DFT results

| Compound | Symmetry | System | Method | Remark | Result |
|---|---|---|---|---|---|
| V2Co | I4/mcm | - | HSE03 | without LO-TO splitting | top zone-centre optical mode 361 cm⁻¹ |
| SrMg2Ag4 | I4/mmm | - | HSE12s | doubtful | electronic density of states near the Fermi level (within about 0.2 eV) 0.280 states/eV per atom |
| Be2RuH6 | Fm-3m | - | DFT-r2SCAN | - | harmonic average of the effective mass of holes over crystal directions 0.455 mₑ |
| zinc-blende SiGe | - | pressure: 6 GPa | DFT-r2SCAN | - | polycrystalline Poisson's ratio ν (Hill average) 0.244; longitudinal acoustic velocity (polycrystalline average) 6.921 km/s; transverse wave speed cT in a polycrystalline solid 4.027 km/s; θD from elastic constants 489.9 K |
| Hf2ZrMoSe8 | C2/m | - | r2SCAN+rVV10 | not the ground state; without LO-TO splitting | top zone-centre optical mode 245 cm⁻¹ |
| CdZn2S2Se | C222 | +1.5% equibiaxial strain in (001), other strain components zero | DFT-r2SCAN | - | lowest ω_opt(Γ) (< 0 if imaginary) 32.06 cm⁻¹ |
| La4Pt | P2/m | - | AM05+U | - | electronic density of states near the Fermi level (within about 0.2 eV) 1.380 states/eV per atom |
| Ga4AlBN6 | R3 | pressure: 8 GPa | DFT-HSE06 | - | lowest ω_opt(Γ) (< 0 if imaginary) 167.8 cm⁻¹ |
| TiNiCu2 | P4/nmm | - | DFT (LDA) | - | mean atomic volume 11.7 Å3/atom |
| pyrochlore Ca2Ta2O7 | - | - | DFT-HSE06 | - | theoretical minimum direct energy gap 3.789 eV |
| Al5N4P | Imm2 | - | r2SCAN+SOC | - | E_form -1.26 eV atom⁻¹ |
| SnSe | P3m1 | on the lattice of SnS | optB88-vdW | doubtful: it relaxed to a cell whose proportions differ from the given one's by over 8% | electronic density of states near the Fermi level (within about 0.2 eV) 0.147 states/eV per atom |